Calculated properties

[DFT-r2SCAN] strontium actinium osmium oxide SrAcOsO6 in P-31c: avg. spin mag. moment per Os (own + induced) = 0.98 μ_B
[DFT-r2SCAN] Zr6RhCu5 intermetallic in Cmmm: shear modulus μ = 35.0 GPa, Young's modulus of elasticity = 96.4 GPa, Poisson's ratio σ = 0.38, density = 7.72 g/cc, bulk modulus B = 131 GPa, elastic anisotropy (universal index) = 0.41
[DFT-r2SCAN] RuZn7 intermetallic in Fm-3m: intraband plasma frequency = 5.04 eV, vF,rms = 5.42 ×10⁵ m/s, resistivity–mean free path product (ρλ) = 11.8 ×10⁻¹⁶ Ω m², current spin polarisation P = 12 %
[r²SCAN+U] tantalum vanadium oxide TaVO4 in Cmmm: K0 = 227 GPa
[DFT-r2SCAN] CoNi3Cu2 intermetallic in P-3m1: enthalpy of formation = 0.1 eV/atom
[DFT-r2SCAN] Ti2N in R-3m: g(EF) = 0.41 per eV per atom
[DFT-HSE06] calcium magnesium iridium oxide Ca2MgIrO6 in C2/m: calculated band gap = 1.6 eV
[DFT-r2SCAN] calcium palladium tin antimonide CaPd2SnSb in P4/nmm: interband imaginary permittivity ε″ at 3 eV = 5.6, interband imaginary permittivity ε″ at 5 eV = 6.3
[DFT-r2SCAN] lithium barium beryllium oxide Li2BaBe4O6 in P4/ncc: average electron effective mass = 1.60 mₑ
[DFT-r2SCAN] m-zirconia: m*h,b = 1.5 mₑ, hole effective mass mh* at 2° from [001] = 2.2 mₑ, m* of holes at 2° from the normal to (100) = 19 mₑ
[r²SCAN+U] BaGeMoO5 in C2/c: calculated min. direct gap = 0.88 eV
[DFT-r2SCAN] La2CoCuAg intermetallic in P21/m: net spin moment = 0.0 Bohr magnetons per atom